cubic W in No. 229, ruthenium–vacancy pair moving on the tungsten sublattice, path: the lowest for long-range travel by RPBE (remark: the same calculation in PBEsol missed its lab check) => pressure derivative of the migration barrier, dE_m/dP 0.5 Å³, dE_m/dε for in-plane biaxial strain, (110) plane (ε > 0 in tension, min. over orientations) -80 meV/%, highest slope of migration energy vs. tensile biaxial strain in the (110) plane among hop orientations 35 meV/%, lowest (signed) strain coefficient of the migration energy among orientations, under uniaxial tension along [100] -20 meV/%, (∂Em/∂ε)_max over orientations, uniaxial stress along [100], tension positive 4 meV/%
Cl-terminated Si(001)-(2×1), reaction AsH3(g) + Cl* → AsH2* + HCl(g) (exchange with a surface group; the two bonds swap partners) at a surface Ge atom next to Ge, 2.36 nm² cell by ωB97M-V//r²SCAN+rVV10 (remark: not checked against measurements; includes a rearrangement after desorption) => effective energy barrier including the desorption step (largest climb from any state to any later state) 0.87 eV
gas-phase reaction LaCp3(SMe2) → LaCp3 + Me2S by ωB97M(2)//PBE0-D3(BJ) (remark: not checked against measurements) => bond dissociation enthalpy at 298 K 72.2 kJ/mol
dissociative electron attachment to gas-phase P(OH)₃ forming OH⁻ and P(OH)₂ by CCSD(T)//ωB97X-D3(BJ) (remark: not checked against measurements) => thermochemical threshold at 0 K 2.74 eV
reaction Ru(CH2CHCHCH2)(PhEt)* → Ru(cyclo[C(CHCH3)CHCHCHCHCH])(CH2CHCHCH2)* + H* on Ru(10-11), PhEt: ethylbenzene by harmonic transition-state theory on RPBE//rev-vdW-DF2 (remark: the barrier may be far too high, as the path may not begin at the reactant's lowest pose) => log10(k1/s⁻¹), forward step, T = 200 °C 3.8, log10(k1/s⁻¹), forward step, T = 300 °C 5.4, log10(k1/s⁻¹), forward step, T = 400 °C 6.6, log10 of the reactive sticking probability at 300 °C 0.0
amorphous In-Ga-Zn oxide (In:Ga:Zn = 1:1:4), O atom (bonded to 4 Zn at 1.94 to 2.08 Å), defect-free, quenched sample 3 by r2SCAN (remark: such values missed their lab check; a learned potential made the glass) => ¹⁷O quadrupole coupling C_Q (eQV_zz/h) 3.79 MHz, ηQ 0.02
a-InGaZnO₄ (cooled at 3 K/ps) with interstitial F, at a site where it rests at charge -1 as a fluoride ion, with F bonded to Zn at 1.97 Å, Zn at 2.06 Å, Fermi level at the conduction band minimum, against ½F2 by DD-PBE0 (remark: a learned potential made the glass; not checked against measurements; one site in one model) => formation energy in charge state -1 -3.54 eV
gas-phase reaction WO(OtBu)4 → WO(OH)(OtBu)3 + Me2C=CH2 by transition-state theory on r²SCAN-D4//ωB97M-V (remark: not checked against measurements) => lg(k∞/s⁻¹) at T = 200 °C -5.0, lg(k∞/s⁻¹) at T = 300 °C -1.6, lg(k∞/s⁻¹) at T = 400 °C 0.8
the gas-phase dissociative electron attachment e⁻ + Sc(NCO)3 → Sc(NCO)2 + NCO⁻ by B2GP-PLYP-D3(BJ)//ωB97X-D3(BJ) (remark: not checked against measurements) => thermochemical threshold at 0 K 1.83 eV
NH₃-assisted hydrolysis of the Si–O bond in the SiO₂ cluster model Si(OSiH₃)₂F-OSiH₃ in aqueous solution, 3 further explicit waters, etchant at 1 mol/L, associative path by r²SCAN-D4/SMD//B3LYP-D4 (remark: this method missed its lab check) => maximum Gibbs energy rise from the reactants or any minimum to a later transition state at 25 °C 55.0 kJ/mol, log10 k (Eyring, per bond, k in s⁻¹, 25 °C, 1 M etchant) 3.2
clean α-Al₂O₃(0001), F atom (bonded to Al of the surface; 2.3 Å above the adsorbate-free surface's top heavy atom) of reacted WF6 (split into F4W (on Al and O) and 2 × F (on Al)), coverage 0.73 per nm² by r²SCAN ΔSCF on r²SCAN+rVV10 geometries (remark: its lab check passed, but had no case like this; other products may be lower) => EB(F 1s) (adsorbate-free surface E_vac = 0, calibrated to one experimental line) 689.37 eV
a 2-atom Rh cluster on Si(111), with one H on each top Si atom, lowest form found, including any reaction with the surface by r²SCAN+rVV10 (remark: this method missed its lab check; it reacts with the surface, and a lower structure may well be missing) => average adatom–adatom binding energy per atom of the cluster, isolated-adatom reference (positive = attractive) 0.02 eV, formation energy per atom with respect to bulk metal 1.19 eV, cohesive energy per atom of the adsorbed cluster, including its bonding to the surface, vs. free atoms (positive = bound) 4.60 eV
aqueous conversion of [Si(C2H3O2)(OH)3] (tetrahedral, singlet, ligand bound by 1 carboxyl O) to [Si(C2H3O2)(OH)3(H2O)] (trigonal bipyramidal, singlet, ligand bound by 1 carboxyl O), balanced by liquid water; ligand, in any protonation state: acetate by LC-ωPBE-D3(BJ)/SMD//B3LYP-D4 with no outer waters (remark: not checked against measurements) => Gibbs energy change under standard-state conditions at 25 °C 39.4 kJ/mol
*H₂O₂ → *OOH + *H over Cu(111) by harmonic transition-state theory on RPBE//rev-vdW-DF2 (remark: a lower path, on which other bonds change too, may exist) => log10(k1/s⁻¹), forward step, T = 200 °C 2.1, log10(k1/s⁻¹), forward step, T = 300 °C 3.8, log10(k1/s⁻¹), forward step, T = 400 °C 5.0, log10 of the reverse rate constant in s⁻¹ at 300 °C, per site at unit coverages 6.4, log10 of the reactive sticking probability at 300 °C -12.2
the aqueous cleavage of the In-O bond of In(OH)F(H2O)-OIn(OH)2(H2O) (a cluster model of In2O3) by F⁻, 3 further explicit waters, etchant at 1 mol/L, a path on which the metal first binds the new group by ωB97M-V/SMD//B3LYP-D4 (remark: this method missed its lab check; includes the metal's uptake of water; the metal may hold too few waters; forms with a further bridge, which can be much lower, were left out) => G(reactant complex) − G(separated reactants) at 25 °C -40.0 kJ/mol, G(TS1) − G(separated reactants) for In–F formation at 25 °C -15.9 kJ/mol, relative Gibbs energy ΔG of the intermediate (bond uncleaved, incoming non-water group bound to the metal, 25 °C, separated reactants as zero) -53.9 kJ/mol, Gibbs energy ΔG of the post-reactive complex relative to the reactants at infinite separation (25 °C) -15.5 kJ/mol
cubic Ni-Al compound NiAl in No. 221, under a constant hydrostatic pressure of 8 GPa, in shear on (110) along [001], other stresses relaxed, stress and strain counted from the hydrostatic state by RPBE (remark: past the first instability in r2SCAN) => true shear stress at a shear strain of 21% 17.5 GPa, true shear stress at a shear strain of 24.5% 17.7 GPa, true shear stress at a shear strain of 28% 17.4 GPa, true shear stress at a shear strain of 31.5% 16.7 GPa